Calculated properties

Mg4PtPdGe2 [P-6m2], (11-20) surface, 4.4 Å film; MS-B86bl; WF 3.74 eV